DFT results

We ran LDA on a neutral S vacancy defect (Vac_S) in Ti2SSe3 (space group P3m1) (supercell of 24 atoms) (remark: doubtful) and found that its density of states within about 0.4 eV of the Fermi level is 0.468 states/eV per atom.
We ran PBEsol on a neutral Sb vacancy defect (Vac_Sb) (site 5 of 5) in AlSb (aluminum antimonide) (space group P1) (supercell of 30 atoms) and found that its density of states within about 0.4 eV of the Fermi level is 0.426 states/eV per atom.
When Al replacing Si (Al_Si) (site 1 of 5) in GeSi5C5Sn (space group P3m1) (1 out of 20) is calculated with PBE, the substitution energy is -0.53 eV.
When a (010)-oriented surface of monoclinic lithium zirconate (13.6 Å slab) is calculated with PBE, the ionization energy is 5.38 eV.
We ran SevenNet-l3i5 (machine-learned potential) on BiInO3 (bismuth indate) (space group Pnma) and found that its formation energy is -1.37 eV per atom.
When the (10-10) surface of 2H-SiC (space group P63mc) (10.7 Å film, hydrogen-capped) is calculated with r2SCAN, the ionization energy is 5.12 eV.
When Pt2Sn2S2SbSe5 (space group P3m1) (middle impurity pair) is calculated with LDA, the density of states within about 0.4 eV of the Fermi level is 0.342 states/eV per atom.
When AlBN2 (space group Cm) is calculated with PBEsol, the mean electronic relative permittivity is 4.788 and the long-wavelength refractive index (mean over directions) is 2.188.
We ran revPBE on a (010)-oriented surface of Nb2Zr (space group Fmmm) (9.9 Å slab) (remark: doubtful: it includes the strain energy of another functional's geometry) and found that its surface energy is 1.76 J/m².
When a (100)-oriented surface of Hg2Ca3 (space group P4/mbm) (16.7 Å slab) is calculated with PBEsol, the mean distance to the nearest neighbour is 3.142 Å, the distance between the film's outermost nuclei is 14.99 Å and the shortest distance between two atoms is 3.054 Å.
When Si3C5 (space group P-43m) is calculated with PBE, the calculated band gap is 1.38 eV.
When the (100) surface of Mn2CuSn (space group Ama2) (6.4 Å film) is calculated with PBEsol, the work function is 4.47 eV.
When bulk Ga2O3 (β, C2/m) is measured, the smallest direct gap is 4.9 eV (ARPES). When a (100)-oriented surface of monoclinic gallium(III) oxide (6.0 Å slab) is calculated with HSE06@PBE, the calculated smallest direct gap is 3.986 eV.
When a freestanding sheet of ZnSnTe2 (space group R3m) (1 ML) is calculated with LDA (remark: doubtful), the ionization energy is 5.06 eV.
When a neutral C vacancy defect (Vac_C) (site 1 of 3) in LiB2C4 (space group Amm2) (28-atom supercell, elemental reference states) is calculated with PBE (remark: doubtful: it includes the strain energy of another functional's geometry), the formation energy is 2.23 eV.
When FeBaO3 (space group Pm-3m) is calculated with MACE-MPA-0 (machine-learned potential), the longitudinal speed of sound in a polycrystal is 5.992 km/s, the transverse speed of sound in a polycrystal is 3.289 km/s and the elastic Debye temperature is 463.4 K.
We ran PBE on AlB3N4 (space group Cm) and found that its lattice constant a is 10.07 Å, its lattice constant b is 2.690 Å, its lattice constant c is 9.463 Å and its β of the conventional cell is 118.3 °.
When a freestanding sheet of LiOH (lithium hydroxide) (space group P4/nmm) (1 ML) is calculated with rev-vdW-DF2, the height between the outermost atoms is 3.642 Å and the lattice constant a is 3.546 Å.
We ran r²SCAN+D4 on a (11-20)-oriented surface of GaIn2As2Sb (space group P3m1) (6.5 Å slab) and found that its calculated smallest direct gap is 0.700 eV.
When a neutral Ge-on-Si antisite (Ge_Si) (site 7 of 7) in Ge3Si7 (space group Cm) (supercell of 30 atoms, under silicon-rich conditions) is calculated with PBE+rVV10L (remark: doubtful: it includes the strain energy of another functional's geometry), the formation energy is -0.04 eV.
When InGa3SbP3 (space group R3m) is calculated with GFN1-xTB (tight binding), the longitudinal speed of sound in a polycrystal is 4.840 km/s, the transverse speed of sound in a polycrystal is 2.494 km/s and the elastic Debye temperature is 286.6 K.
When a (010)-oriented surface of SnVNb2 (space group Ama2) (7.3 Å slab) is calculated with PBE, the surface energy is 2.00 J/m².
We ran HSE06 on a (11-20)-oriented surface of AlYN2 (space group R-3m) (9.6 Å slab) and found that its ionization energy is 3.95 eV.
When Ba2Sb (space group I4/mmm) is calculated with PBE, the density of states within about 0.2 eV of the Fermi level is 0.607 states/eV per atom.
When the (010) surface of Ba6SiGeI4 (space group Fdd2) (7.1 Å film) is calculated with PW91, the electron affinity is 1.20 eV.
We ran r2SCAN on As replacing Sb (As_Sb) (site 1 of 4) in AlGa3Sb4 (space group P3m1) (1 out of 16) and found that its lattice constant a is 4.316 Å, its lattice constant c is 14.22 Å, its mean distance from the doped site to its 4 nearest neighbours is 2.530 Å and its change in volume per atom is -1.369 %.
Measurements on Cu (Fm-3m) find a mean surface energy of 1.72 J/m² (solid at melting point). When the (111) surface of Cu (space group Fm-3m) (12.6 Å film) is calculated with LDA (remark: doubtful: it includes the strain energy of another functional's geometry), the surface energy is 1.76 J/m².
When a neutral Al vacancy defect (Vac_Al) in fluorite-type CuAl2 (space group Fm-3m) (supercell of 24 atoms) is calculated with PBE, the density of states within about 0.4 eV of the Fermi level is 0.330 states/eV per atom.
We ran r2SCAN on the (110) surface of LiCrRu2 (space group Fm-3m) (4.1 Å film) (remark: doubtful) and found that its calculated band gap is 0.00 eV.
When a (11-20)-oriented surface of HgSiN2 (space group P3m1) (4.7 Å slab) is calculated with PBE (remark: doubtful: the cells may differ in a second way, such as a distortion that only some of them made, so their differences needn't come from the stated change), the mean distance to the nearest neighbour is 1.884 Å, the distance between the film's outermost nuclei is 4.289 Å and the shortest distance between two atoms is 1.732 Å.
When the (10-10) surface of w-BN (space group P63mc) (8.8 Å film) is calculated with r2SCAN, the mean distance to the nearest neighbour is 1.495 Å, the distance between the film's outermost nuclei is 7.239 Å and the shortest distance between two atoms is 1.388 Å.
We ran PBE on Ni2CoFe3 (space group C2/m) and found that its shortest distance between two atoms is 2.493 Å.